{"formula": "bare molybdenum(110)", "case": "dicarbonyl(methylcyclopentadienyl)(nitrosyl)molybdenum adsorbed on a full inhibitor layer of (dimethylamino)trimethylsilane (bound by SiMe3(NMe2) → SiC5H14N* + ½ H2; 2.0 per nm²), less one molecule per cell,, 1.54 nm² cell", "xc": "transition-state theory on optB88-vdW//r²SCAN+rVV10", "remark": "not checked against measurements; the adsorbed molecule has taken so much charge that it has all but reacted; with estimated vibrations", "Arrhenius activation energy of molecular desorption (250 °C) [eV]": 6.27, "log10 of the rate constant of molecular desorption in s⁻¹ (150 °C)": -53.3, "log10 of the rate constant of molecular desorption in s⁻¹ (250 °C)": -39.0, "log10 of the rate constant of molecular desorption in s⁻¹ (350 °C)": -29.4}
{"formula": "MFM capacitor at 0 V (ferroelectric: tetragonal P4mm PbTiO₃ (001), both electrodes: V (001))", "case": "17 cation planes thick, ending in PbO, bcc V strained to fit the film, abrupt single-domain model", "xc": "r²SCAN+rVV10", "remark": "not checked against measurements; the electrode is strained by up to 7.9%; carriers spilled into the film in r2SCAN+rVV10, so barriers and fields reflect a pinned band edge, not the interface", "out-of-plane polarization in the film's middle as a share of the bulk's [%]": 104}
{"formula": "the reaction Zn(C2H5)2* → Zn(C2H5)* + C2H5* on Ir(111) precovered with 11.6 F per nm²", "case": "1.03 nm² cell", "xc": "optB88-vdW//rev-vdW-DF2", "remark": "the same calculation in rev-vdW-DF2 missed its lab check on clean surfaces' barriers; a reactant or product has no intact minimum; further bonds break past the saddle", "energy of the transition state relative to the gas-phase reactant [eV]": -3.00}
{"formula": "Mg substituting for one Al atom in the top layer of Al/Ir-terminated IrAl(110)", "xc": "rev-vdW-DF2", "height of Mg above the clean surface's top atoms [Å]": 0.29, "displacement of Mg from the lattice site [Å]": 0.29, "distance from Mg to the nearest Ir [Å]": 2.73, "distance from Mg to the nearest Al [Å]": 2.99, "Bader charge of Mg [e]": 1.47, "largest displacement of a host atom [Å]": 0.08}
{"formula": "removal of one sulfur atom from an isolated MoSCl₃ molecule to leave MoCl₃", "xc": "CCSD(T)//ωB97X-D3(BJ)", "remark": "not checked against measurements; some of this molecule's thresholds have a large triples correction", "bond dissociation energy at 0 K [eV]": 4.11}
{"formula": "amorphous Al₂O₃ with 7.2 F atoms/nm²", "case": "Cl atom (bonded to Al; one of 2 alike) of intact adsorbed AlCl3, coverage 0.90 per nm²", "xc": "PBEsol ΔSCF on r²SCAN+rVV10 geometries", "remark": "not checked against measurements; one small patch, and a learned potential made the glass; the surface is metastable, as it has a lower form; a bond of the surface opens", "core-level Cl 2p3/2 binding-energy shift (relative to Cl bonded to Al in gaseous AlCl3) [eV]": -1.30}
{"formula": "hydroxylated hexagonal La₂O₃(0001) (10.0 OH/nm²)", "case": "surface O atom (bonded to 3 La, and to Hf of the adsorbate; 0.9 Å below the adsorbate-free surface's top heavy atom) beside the adsorbed product of the step O-H* + HfCl4 → O-HfCl3* + HCl, coverage 0.83 per nm²", "xc": "r²SCAN+rVV10", "remark": "one of several forms of this termination; the surface is metastable, as it has a lower form; the product may have lower forms", "shortest bond length O-La [Å]": 2.49, "longest bond length O-La [Å]": 2.59, "bond length O-Hf (to the adsorbate) [Å]": 1.95}
{"formula": "COOH* → CO* + OH* on Si-terminated NbSi₂(101̄2)", "xc": "optB88-vdW//rev-vdW-DF2", "remark": "not checked against measurements", "reaction energy (each species adsorbed separately) [eV]": -1.17}
{"formula": "low-density a-InGaZnO₄ model with ρ = 4.75 g·cm⁻³", "case": "O atom (bonded to 1 In, 1 Ga and 1 Zn; 3.90 Å from the defect) at an O vacancy holding one H (charge +1; as H on metal; the missing O was bonded to 1 In and 2 Ga; nearest metals In at 2.0 Å, Ga at 2.7 Å, Ga at 2.9 Å, Zn at 3.2 Å and Zn at 3.3 Å)", "xc": "r²SCAN", "remark": "not checked against measurements; a learned potential made the glass; includes a lasting rearrangement of the glass; without the cell's charged background, about 0.2 eV higher per unit of positive charge; with the core hole its sign may differ", "initial-state O 1s binding-energy shift (relative to its element's mean in the defect-free film) [eV]": -0.04, "initial-state O 1s binding-energy shift (relative to the same atom without the defect) [eV]": -0.02}
{"formula": "gas-phase dissociative electron attachment e⁻ + Sn(SiMe3)Cl3 → Sn(SiMe3)Cl2⁻ + Cl", "xc": "B2GP-PLYP-D3(BJ)//ωB97X-D3(BJ)", "remark": "not checked against measurements", "thermochemical threshold energy at 0 K [eV]": 0.89}
{"formula": "amorphous In-Ga-Zn oxide (In:Ga:Zn = 1:2:1)", "case": "O atom (bonded to 1 In, 1 Ga and 1 Zn at 1.85 to 2.09 Å), defect-free, quenched sample 2", "xc": "r²SCAN with semicore states", "remark": "such values missed their lab check; a learned potential made the glass", "quadrupole coupling C_Q of ¹⁷O [MHz]": 5.09}
{"formula": "a free-standing (101) film of 8 cation layers cut from polar orthorhombic (Pca21) Hf0.5Zr0.5O2", "case": "polar axis c, Hf and Zr in alternate planes, with 1 H2O taken up on each face per 37 Å² cell", "xc": "one-shot HSE06 on r²SCAN+rVV10 orbitals and geometries", "remark": "the same calculation in r2SCAN+rVV10 missed its lab check; includes the effect of the field from its faces' net charge; it may have no barrier to the lower form; only metastable", "energy change from the bare film (per H2O taken up, negative if favorable) [eV]": -2.239}
{"formula": "gas-phase dissociation CuCl(PMe3)⁻ → CuCl⁻ + PMe3", "xc": "ωB97M-V//ωB97X-D3(BJ)", "remark": "not checked against measurements; the ion is at best metastable; a dipole-bound anion wouldn't show in this basis", "dissociation energy at 0 K [eV]": 0.33}
{"formula": "HCHO on Si(100)-(2×1) bearing an OH–H pair on every dimer in the same-side (non-alternating) arrangement along the row", "case": "coverage 0.85 per nm², intact", "xc": "ωB97M-V//r²SCAN+rVV10", "remark": "not checked against measurements; at best metastable, as a reacted form is lower in r2SCAN+rVV10", "adsorption energy (negative if bound) [eV]": -0.48}
{"formula": "a-SiCN:H (21 at.% H, Si₄₆N₃₂C₂₆H₂₈)", "case": "reaction Si-C + NH3 → Si-NH2 + H-C of one molecule with one Si-C bond, at one 1.91 Å bond picked for a low product, with the attacked Si bonded to 2 N and 2 C, and the leaving C to 1 H and 3 Si at angles of 84°, 114° and 122° to the bond", "xc": "transition-state theory on r²SCAN+rVV10", "remark": "not checked against measurements; the glass is a bond-switching model; this glass's gap and easiest reactions may be those of defects; no tunnelling or back reaction", "log10 of the rate constant in s⁻¹ (once the molecule is beside the bond, 400 °C)": 7.8, "log10 of the rate per bond in s⁻¹ (in equilibrium with the gas at 1 bar, 400 °C)": -5.6, "log10 of the rate constant in s⁻¹ (once the molecule is beside the bond, 900 °C)": 10.0, "log10 of the rate per bond in s⁻¹ (in equilibrium with the gas at 1 bar, 900 °C)": -1.2}
{"formula": "single Cr atom on freestanding graphene with a V3 defect", "xc": "r²SCAN+rVV10", "remark": "not checked against measurements; the atom falls into the opening, which then holds it; leaving the opening costs more", "barrier to pass through the sheet from where it lands [eV]": 0.00}